rhombohedral AgCrS2 (silver chromium disulfide) (space group R3m, #160)
functional: r2SCAN+rVV10
effective mass of electrons: 0.72 mₑ

hexagonal Pb2CaP2 (space group P6_3/mmc, #194)
functional: r2SCAN+rVV10
effective mass of electrons: 0.28 mₑ

orthorhombic SnAlLuO5 (space group Pbam, #55)
functional: r2SCAN
effective mass of electrons: 0.35 mₑ

KLi2Sb (space group Pmmn)
functional: r2SCAN
effective mass of electrons: 0.33 mₑ